We ran PBE+D3(BJ) on monoclinic S2Se2SnV (Pm, monoclinic) (1/1 superlattice) and found that its E_form is -0.54 eV atom⁻¹.

When a 2D form of SeTeW (parallel-stacked bilayer, Te on top of Se) is calculated with r2SCAN (remark: doubtful), the electron affinity χ is 4.57 eV.

We ran WC on orthorhombic AlGaIn2N6Sc2 (Pmm2, orthorhombic) (1/1 superlattice) and found that its theoretical bandgap energy is 1.40 eV.

We ran PBE on hexagonal C2SiTa (P6_3mc, hexagonal) (remark: doubtful: it includes the strain energy of another functional's geometry) and found that its E_form is 0.07 eV atom⁻¹.

We ran PBE+D3(BJ) on a 2D form of stannic sulfide (bilayer, one layer rotated by 180°, S directly above S) and found that its ionization potential is 6.74 eV.

We ran PBEsol+D3 on a 2D form of BiSbSeTe2 (bilayer, 0° twist, Te atop Te) (remark: doubtful) and found that its electron affinity χ is 4.42 eV.

We ran r2SCAN on a sheet of ZrSeTe and found that its theoretical minimum direct energy gap is 0.930 eV.

When a sheet of PbBr2 (two layers, parallel, Br over Br) is calculated with HSE06@PBE, the theoretical bandgap energy is 3.52 eV.

When tetragonal O6SnSr2Ti (P4/mmm, tetragonal) is calculated with PBEsol+U (remark: doubtful), the CBM effective mass is 0.69 m_e.

When ZrTiN2 (C2/m) is calculated with r2SCAN, the mass per unit volume is 6.362 g cm⁻³, the average distance from each atom to its closest neighbor is 2.161 Å, the lattice constant a is 10.38 Å, the b-axis lattice constant is 3.133 Å, the cell length c is 5.444 Å and the interaxial angle β in the conventional cell is 99.98 degrees.

We ran MACE-MPA-0+D3(BJ) (machine-learned potential) on NaAgO (Pmmm) (1 + 1 superlattice) and found that its K0 is 48 GPa.

When monoclinic GeNb2Si3Ta2 (Pm, monoclinic) is calculated with r2SCAN, the density of electronic states g(E) within roughly 0.4 eV on either side of the Fermi level is 0.387 states/eV per atom.

When Zn2GeSe2S2 (Fmm2) (1 + 1 superlattice) is calculated with PET-MAD-S 1.6+D3(BJ) (machine-learned potential), the mean atomic volume is 22.4 Å³/atom.

We ran LDA on Cr3Si-type HgZr3 and found that its density of electronic states g(E) within roughly 0.4 eV on either side of the Fermi level is 0.764 states/eV per atom.

We ran vdW-DF on tetragonal CdMgSe4Zn2 (P-42m, tetragonal) and found that its CBM effective mass is 0.12 m_e.

When Li3PSe2S2 (Fmm2) (1 + 1 superlattice) is calculated with mBJ (remark: doubtful), the reciprocal of the direction-averaged inverse hole effective mass is 1.531 m_e.

We ran MS2 on a 2D form of gallium monosulfide (bilayer, 0° twist, S atop S) and found that its theoretical bandgap energy is 2.43 eV.

We ran SCAN on rhombohedral Br3Cl3K2Se (R3m, rhombohedral) (1/1 superlattice) (remark: doubtful) and found that its reciprocal of the direction-averaged inverse hole effective mass is 1.408 m_e.

When ScLuO3 (P3m1) is calculated with PBEsol0, the theoretical bandgap energy is 6.06 eV.

When tetragonal CuIr (P4/nmm, tetragonal) (2/2 superlattice) is calculated with PBE, the theoretical bandgap energy is 0.00 eV.

When orthorhombic HfNZr (Cmmm, orthorhombic) (1/1 superlattice) is calculated with PBE (remark: doubtful: it includes the strain energy of another functional's geometry), the E_form is -1.36 eV atom⁻¹.

When CuGaSeS (I212121) (1 + 1 superlattice) is calculated with PBE, the mean atomic volume is 20.8 Å³/atom.

We ran PBE on HfZrTi2N2 (P21) (2 + 2 superlattice) and found that its density of electronic states g(E) within roughly 0.4 eV on either side of the Fermi level is 0.522 states/eV per atom.

When a 2D form of gallium monotelluride (bilayer, one layer rotated by 180°, Te directly above Te) is calculated with PET-OMat-S+D3(BJ) (machine-learned potential), the interlayer binding energy of the bilayer is 0.172 J m⁻².

When orthorhombic Mo2P4TaW (Pmm2, orthorhombic) is calculated with SevenNet-l3i5 (machine-learned potential), the isotropic shear modulus μ (Hill approximation) is 94.87 GPa, the Young's modulus (Voigt–Reuss–Hill average) is 250.3 GPa, the polycrystalline Poisson's ratio ν (Hill average) is 0.319, the longitudinal wave velocity of the polycrystalline aggregate is 6.149 km s⁻¹, the shear sound speed (polycrystalline) is 3.167 km s⁻¹ and the θD from the mean sound velocity is 428.7 K.

We ran LDA on orthorhombic AlInN6Y4 (Pmmn, orthorhombic) (2/2 superlattice) (remark: doubtful: it includes the strain energy of another functional's geometry) and found that its E_form is -1.55 eV atom⁻¹.

We ran MACE-MPA-0+D3(BJ) (machine-learned potential) on monoclinic AsGa6P5 (Cm, monoclinic) and found that its shear sound speed (polycrystalline) is 3.083 km s⁻¹ and its θD from the mean sound velocity is 373.2 K.

When SnSi3 (P3m1) is calculated with GFN1-xTB (tight binding), the mean atomic volume is 24.1 Å³/atom.

When monoclinic Cu2OSe (C2, monoclinic) is calculated with RPBE (remark: doubtful: it includes the strain energy of another functional's geometry), the E_form is -0.14 eV atom⁻¹.

When cubic LaAlO3 (Pm-3m) is calculated with HSEsol, the theoretical bandgap energy is 4.82 eV. When LaAlO3 (perovskite) is measured, the band gap is 5.6 eV (d-state bandgap).

When a 2D form of MoSeTe (bilayer, 180° twist, Te on top of Se) is calculated with HSE06@PBE, the theoretical minimum direct energy gap is 1.401 eV.

We ran PW91 on cubic Cl6TeTl2 (Fm-3m, cubic) and found that its CBM effective mass is 0.45 m_e.